DFT results

gaseous VO(NH2)2, name: diamidooxovanadium
functional: ωB97M-V//ωB97X-D3(BJ)
V 3d share of the extra electron's orbital in the relaxed anion: 81 %
N 2p share of the extra electron's orbital in the relaxed anion: 8 %
root-mean-square radius of the extra electron's orbital in the relaxed anion: 1.2 Å

gaseous V(NMe2)3, name: tris(dimethylamido)vanadium
functional: ωB97M-V//ωB97X-D3(BJ)
V 3d share of the extra electron's orbital in the relaxed anion: 76 %
V 4s share of the extra electron's orbital in the relaxed anion: 20 %
root-mean-square radius of the extra electron's orbital in the relaxed anion: 1.4 Å

gaseous VI3, name: vanadium triiodide
functional: ωB97M-V//ωB97X-D3(BJ)
V 3d share of the extra electron's orbital in the relaxed anion: 90 %
V 4s share of the extra electron's orbital in the relaxed anion: 7 %
root-mean-square radius of the extra electron's orbital in the relaxed anion: 1.1 Å

gaseous VMe2, name: dimethylvanadium
functional: ωB97M-V//ωB97X-D3(BJ)
V 3d share of the extra electron's orbital in the relaxed anion: 77 %
V 4s share of the extra electron's orbital in the relaxed anion: 14 %
share of the extra electron's orbital in the relaxed anion that lies outside the free atoms' occupied shells: 6 %
root-mean-square radius of the extra electron's orbital in the relaxed anion: 1.6 Å